r2SCAN gives hexagonal titanium aluminum nitride Ti₂AlN [P6₃/mmc, hexagonal] (MAX phase, shear system (101̄0)[1̄21̄0], all other stress components held at zero) a length of the most stretched Al–Al bond at 0% shear strain of 2.976 Å, a length of the most stretched Al–Al bond at 1.4% shear strain of 2.995 Å, a length of the most stretched Al–Al bond at 3.5% shear strain of 3.024 Å, a length of the most stretched Al–Al bond at 7% shear strain of 3.078 Å, a length of the most stretched Al–Al bond at 10.5% shear strain of 3.139 Å and a length of the most stretched Al–Al bond at 14% shear strain of 3.202 Å.